Calculated properties

With r2SCAN meta-GGA, we obtain for monoclinic KAl₂NbO₆ (C2/m) a mean first-shell distance at the Al site of 2.185 Å. With r2SCAN meta-GGA, we obtain for monoclinic Cu₂Al₂SO₃ (Cm) a mean first-shell distance at the Al site of 1.928 Å.